Calculated properties

Within HSEsol, Pt2Cu3Ni3 (space group Fmmm) is found to have a density of states within about 0.4 eV of the Fermi level of 0.295 states/eV per atom, a spin polarisation near the Fermi level of -30.57 % and a largest spin moment on one atom of 1.106 μB.
Within PBEsol, NaLiSc2Se4 (space group I-4) is found to have a lowest optical phonon at the zone centre (negative if imaginary) of 56.57 cm⁻¹, a mean electronic relative permittivity of 4.920, a long-wavelength refractive index (mean over directions) of 2.218 and a birefringence (extraordinary less ordinary index) of 0.035.
Co2GaGe (space group Fm-3m) (+3% biaxial strain in the (001) plane) was studied in MACE-MPA-0 (machine-learned potential) (remark: without LO-TO splitting), where its highest zone-center phonon equals 210 cm⁻¹.
Within rev-vdW-DF2, antifluorite lithium telluride (remark: without LO-TO splitting) is found to have a highest zone-center phonon of 313 cm⁻¹.
Within r2SCAN, Na3Sr3P2Sb (space group P-62m) is found to have a hole mass (harmonic mean over directions) of 0.429 m_e.
Within TM, CsGaH2 (space group Cmcm) (remark: doubtful) is found to have an electron effective mass of 0.14 electron masses.
Within r2SCAN, Ag2TiSTe2 (space group Cmc21) (remark: doubtful: a reported test of magnetic order or of stability may not show what is said of it) is found to have a highest zone-centre vibration of the computed cell of 396.8 cm⁻¹.
NaLiSrSiO4 (space group I-4) was studied in PBEsol (remark: without LO-TO splitting), where its highest zone-center phonon equals 853 cm⁻¹.
Within r2SCAN, scandium tantalate (space group C2/c) (on the lattice of YTaO4) is found to have a static dielectric constant of 55.5.
Within optB86b-vdW, Cr2MoIr6Zn3 (space group Cmmm) (remark: doubtful: it includes the strain energy of another functional's geometry) is found to have a formation energy of -0.24 eV per atom.
Ni8Sn (space group I4/mmm) (+3% biaxial strain in the (001) plane, other dimensions held) was studied in r2SCAN (remark: without LO-TO splitting), where its highest zone-center phonon equals 242 cm⁻¹.
Within r2SCAN, Mg3MoP4 (space group Pmn21) (+1% uniaxial strain along [100], other dimensions held) is found to have a lowest optical phonon at the zone centre (negative if imaginary) of 65.14 cm⁻¹.
Zn2SnGeP4 (space group I-4) (+2.4% shear strain between [100] and [001]) was studied in LDA, where its calculated smallest direct gap equals 1.145 eV.
Within r2SCAN, GaAl3As2Bi2 (space group P3m1) is found to have a density of states within about 0.2 eV of the Fermi level of 0.040 states/eV per atom.
CaYIrRh3 (space group R3m) (+3.6% shear strain between [0001] and [1-100]) was studied in r2SCAN, where its density of states within about 0.2 eV of the Fermi level equals 0.779 states/eV per atom, its energy relative to the unstrained cell equals 4.012 meV/atom and its shear stress equals 1.961 GPa.
Li2MgIr3Ni3Ga3 (space group Imm2) was studied in BEEF-vdW, where its formation energy equals -0.39 eV per atom.
LiVSe3 (space group Cm) was studied in BEEF-vdW, where its volume equals 27.2 Å³ per atom.
Within HSE06, NbTa2Mo (space group F-43m) is found to have a lowest optical phonon at the zone centre (negative if imaginary) of 160.0 cm⁻¹.
Within PET-OMAD-S (machine-learned potential), MgCdHgTe3 (space group P-4m2) is found to have a volume of 34.1 Å³ per atom.
TaAsO5 (space group P4/nmm) (-2.4% uniaxial strain along [110]) was studied in r2SCAN, where its static dielectric constant equals 13.9.
Within PBEsol, Rb2CaMgF6 (space group Fm-3m) (at 1.5 GPa) (remark: without LO-TO splitting) is found to have a highest zone-center phonon of 490 cm⁻¹.
Within HISS, LaYPt2 (space group Amm2) is found to have a transverse speed of sound in a polycrystal of 1.701 km/s and an elastic Debye temperature of 198.0 K.
Within rVV10, TaSiP2 (space group Amm2) is found to have a formation energy of -0.23 eV per atom.
Measurements on TiS2 (P-3m1) at ambient pressure find a band gap of 0.2 eV (approximate, degenerate semiconductor). Within HISS, titanium disulfide (space group P42/mnm) (at 4 GPa) (remark: doubtful) is found to have a calculated band gap of 0.54 eV.